First-principles data

According to r2SCAN + T-matrix and Boltzmann transport, interstitial Fe in 4H-SiC in P63mc (4H polytype, charge -2, no free-carrier scattering, 1e20 defects/cm³, averaged over directions) (remark: this method missed its lab check on dopants that give free carriers; the defect's scattering is probably a little low) has a lattice contribution to thermal conductivity at room temperature including boundary scattering with L_b = 20 nm of 24.1 W/m-K, a lattice contribution to thermal conductivity at room temperature including boundary scattering with L_b = 100 nm of 50.0 W/m-K and a lattice contribution to thermal conductivity at room temperature including boundary scattering with L_b = 1000 nm of 91.7 W/m-K.

According to transition-state theory on r2SCAN+rVV10 (no better than guessing on published processes), the initial uptake of Si2Cl6 with no inhibitor on bare Cu(111) versus methylated amorphous SiO2 (a model of SiOCH), with 2.8 Si-CH3 and 1.4 OH per nm² (precursor at 10 Pa) (remark: this method missed its lab check on sticking probabilities; first steps on ideal surfaces, not a film's selectivity; one patch of a glass that a learned potential made; the slab may have a lower form; this approach missed its lab check on selectivity; uptake on Cu(111) may be too low) has a log10 of the uptake rate ratio of Cu(111) to SiOCH at 250 °C of 4.2, a log10 of the uptake rate ratio of Cu(111) to SiOCH at 400 °C of 3.6 and a log10 of the uptake rate ratio of Cu(111) to SiOCH at 550 °C of 3.0.